First-principles data

## hexagonal WRh₃ in P6₃/mmc, Cr_Rh, site fraction 1/18
hybrid DFT (HSE06) results
D(E) averaged from about 0.4 eV below to about 0.4 eV above E_F: 0.428 states/eV per atom

## tetragonal Sc₂CrPt₉ in P4/mmm
BEEF-vdW results
D(E) averaged from about 0.4 eV below to about 0.4 eV above E_F: 0.841 states/eV per atom
DOS spin polarization near E_F: 28.82 %
largest single-site spin moment (m_max): 2.900 Bohr magnetons

## HfPtAl in P-62c, Pd substituting for Pt (9-fold site), 1 in 12
hybrid DFT (HSE06) results
D(E) averaged from about 0.4 eV below to about 0.4 eV above E_F: 0.286 states/eV per atom

## Cu3Au-type MnNi₃, Cu_Ni, site fraction 1/24
r2SCAN+rVV10 results
D(E) averaged from about 0.4 eV below to about 0.4 eV above E_F: 0.648 states/eV per atom
DOS spin polarization near E_F: -27.81 %
total spin magnetic moment of the cell: 44.03 Bohr magnetons
largest single-site spin moment (m_max): 3.631 Bohr magnetons